Calculated properties

vdW-DF-cx run on AlRuMnTa (space group F4̄3m), -1.5% biaxial strain in the (001) plane, other dimensions held finished: computed bandgap = 0.00 eV
optB88-vdW run on bilayer strontium ruthenate (space group I4/mmm) finished: total magnetic moment per atom = 0.32 μ_B/atom
DFT (LDA) run on ordered Cd₀.₅Zn₀.₅S₀.₅Se₀.₅ (space group Pmm2) finished: harmonic mean of the directional hole effective masses = 0.182 m0
DFT-PBE run on LaTaO4 (space group P-4m2), at 4 GPa finished: computed bandgap = 2.07 eV
DFT (LDA) run on HgMgS2 (space group P63mc) finished: computed bandgap = 0.86 eV
DFT (r2SCAN) run on GaAl6N7 (space group R3m), at 20 GPa finished: computed bandgap = 3.33 eV
DFT-PBEsol run on Sn₅C₃ (space group Pmm2) finished: density of electronic states g(E) within roughly 0.2 eV on either side of the Fermi level = 0.161 states/eV per atom
DFT-PBEsol run on AlGa₃In₂As₆ (space group Cm) finished: lattice parameter along the a axis = 13.62 Å, b lattice parameter = 4.103 Å, lattice constant c = 11.63 Å, crystal density = 5.171 g/cm3, average nearest-neighbor distance = 2.477 Å, β (conventional cell) = 115.3 °
MACE-MPA-0 (machine-learned potential) run on AlGa₄InN₆ (space group Cm) finished: K0 = 155 GPa
WC run on moissanite-6H (silicon carbide), started as P63mc (form 2) finished: computed min. direct gap = 3.054 eV [measured: SiC (3C, F-43m): smallest direct gap 6.0 eV (298 K)]
PBE+U run on Eu4YGa15 (space group R-3m) finished: volume = 21.5 Å³/atom
DFT-PBE run on Ge2SiC (space group P3m1) (remark: doubtful) finished: density of electronic states g(E) within roughly 0.2 eV on either side of the Fermi level = 0.139 states/eV per atom